CrNiN2 in I-42d, neutral N vacancy, 32-atom cell, from the pure elements by AM05 (remark: doubtful: it includes the strain energy of another functional's geometry) => defect formation enthalpy ΔHf 2.1 eV
PtSeTe in P3m1, neutral vacant Pt site (Va_Pt) (site 3 of 5), 45-atom supercell, referenced to the pure elements by optB88-vdW (remark: doubtful: it includes the strain energy of another functional's geometry) => defect formation enthalpy ΔHf 1.3 eV
Ga6AlSb7 (gallium aluminum antimonide) in Cm, neutral Sb antisite on the Ga site (Sb_Ga) (site 4 of 6), 42-atom supercell, referenced to the pure elements by r2SCAN meta-GGA => defect formation enthalpy ΔHf 2.1 eV
PtAuBi2 intermetallic in R-3m, neutral vacant Bi site (Va_Bi), 28-atom supercell, referenced to the pure elements by DFT (PBEsol) => defect formation enthalpy ΔHf 1.1 eV